gas-phase reaction AsI3 → AsI2 + I by PBE0-D3(BJ) -> R(As-I_LG) in the reactant, LG = leaving group 2.553 Å, sum of Wiberg-Mayer bond orders to the leaving ligand 0.99, reciprocal of the compliance constant of the bond that breaks 147 N/m, net Bader charge on the leaving group in the reactant -0.20 e, unrelaxed electronic dissociation energy 216 kJ mol⁻¹